First-principles data

Formula; Symmetry; Case; Functional; EA [eV]
Ga3AsSb2; I-4m2; (100) surface, 4.2 Å film; PBE+D3(BJ); 3.98